formula  system  functional  remark  result
wurtzite aluminium nitride  mercury replacing aluminum, charge +1, spin 1, about Cs symmetry, nucleus: Al with 4 N at 1.88 to 1.90 Å, 1.9 Å from the atom with the most spin  DD-PBE0 on HSE06 geometries  -  ²⁷Al nuclear quadrupole coupling constant (NQCC) 4.43 MHz; ∫(ρ↑ − ρ↓) dV over the atom's Voronoi cell -0.001 electrons
monoclinic zirconium oxide  yttrium replacing zirconium paired with carbon replacing oxygen, charge +2, spin 1/2, on the O site with 3 Zr at a mean 2.09 Å, about C1 symmetry, nucleus: Y with 6 O at 2.15 to 2.30 Å and 1 C at 2.67 Å, part of the defect, 2.67 Å from the atom with the most spin  DFT-HSE06  -  ∫(ρ↑ − ρ↓) dV over the atom's Voronoi cell -0.001 electrons; local p-channel spin population (PAW-sphere projection) -0.001 electrons; d-projected spin magnetization within the atom's PAW sphere -0.001 electrons; f component of the site's PAW-sphere spin magnetisation 0.001 electrons
gas-phase InH2Cl···AlH3 adduct formed prior to ligand exchange to InH3 and AlH2Cl  singlet state  PBE0-D3(BJ)//ωB97X-D3(BJ)  not checked against measurements  relative enthalpy at 298 K (vs. separated reactants) -101.8 kJ/mol
reaction Rh(EtCp)(chd)* + O* → Rh(chd)* + cyclo[C(CH2CH3)(O)CHCHCHCH]* on Rh(211) precovered with 7.9 O per nm²  1.78 nm² cell, chd: 1,3-cyclohexadiene  harmonic transition-state theory on r²SCAN+rVV10//rev-vdW-DF2  the same calculation in rev-vdW-DF2 missed its lab check on clean surfaces' barriers; the layer rearranges into a higher form than its reference, and a lower one may exist; an adsorbate's ring lies on the surface, and has nearly left its metal; the surface itself rearranges; DFT didn't follow the whole path; the slab's lower magnetic state isn't used; may be too fast, as any rise to the separated fragments isn't counted  log₁₀(k1/s⁻¹), forward step, per site with θ = 1 for each adsorbed reactant, T = 200 °C -4.6; log₁₀(k1/s⁻¹), forward step, per site with θ = 1 for each adsorbed reactant, T = 300 °C -1.5; log₁₀(k1/s⁻¹), forward step, per site with θ = 1 for each adsorbed reactant, T = 400 °C 0.7